Simulation summary

According to EV93, a (010)-oriented surface of I1 Mg1 Sb1 Se2 [C2/m] (film 6.1 angstroms in thickness) has a theoretical E_gap of 0.66 eV.
According to hybrid DFT (HSE06), a (100)-oriented surface of Rh-Ni compound RhNi [I4_1/amd] (film 5.4 angstroms in thickness) has a theoretical E_gap of 0.00 eV.
At the HSE12s level, the Hf-Nb-Pd-Al compound Hf5NbPd4Al6 [Amm2] shows a theoretical E_gap of 0.00 eV.
According to hybrid DFT (HSE06), a (100) film of FePt2Ni (about 9 Å thick, with Mn for the outermost Fe) has a theoretical E_gap of 0.00 eV.